Crystal  Space group  System  Theory  Remark  Formation energy [eV per atom]
TaSe₂  -  two-dimensional crystal  PBEsol  -  -0.8
TaNbAs₂P₂  Cm  -  PBEsol  -  -0.7
TiAg₃  Pm-3m  -  MACE-MPA-0 (machine-learned potential)  -  0.2
BaHg₂P₂  I4/mmm  -  PET-MAD-S 1.6 (machine-learned potential)  -  -0.4
Zn₂HfSiO₆  R3  -  MACE-MPA-0 (machine-learned potential)  -  -2.5
MoSn₂  P6₄22  -  MACE-MPA-0 (machine-learned potential)  -  0.2
Cr₆RuIrN₂  P4/mmm  -  PBEsol  doubtful: it includes the strain energy of another functional's geometry  -0.3
corundum-type Mg₄Ta₂O₉  P-3c1  -  TPSS  -  -2.9
HfSnO₄  Cm  -  rSCAN  doubtful: it includes the strain energy of another functional's geometry  -2.8
TmCr₄Zn₈  I4/mmm  -  PBE  -  0.1
HfZr3O8  C2/c  -  PBEsol  -  -3.5
BaSrTi₂O₆  Fm-3m  -  MACE-MPA-0+D3(BJ) (machine-learned potential)  -  -3.3
PbZnO₂  P4mm  -  LDA  doubtful: it includes the strain energy of another functional's geometry  -1.2
Y₂ScInN₄  P2/m  -  r²SCAN  doubtful: it includes the strain energy of another functional's geometry  -1.5
ZrHf₂Nb₂N₅  R3m  -  PET-OMAD-S (machine-learned potential)  -  -1.6
BiGe₂SbTe₅  P3m1  -  rev-vdW-DF2  -  -0.1